Calculated properties

crystal & case & functional & remark & quadrupole coupling C_Q of ¹⁷O [MHz] \\
\hline
a-InGaZnO$_{4}$ cooled at a rate of 270 × 10¹² K/s & O atom (bonded to 3 In and 1 Zn; 3.03 Å from the defect) at interstitial H (charge -1; as H on metal; nearest metals In at 1.8 Å, Zn at 2.0 Å, Zn at 2.5 Å, Ga at 3.2 Å and Zn at 3.2 Å) & HSE06 on r²SCAN geometries & such values missed their lab check; a learned potential made the glass; usually not the lowest form at this charge; includes a lasting rearrangement of the glass & 2.87 \\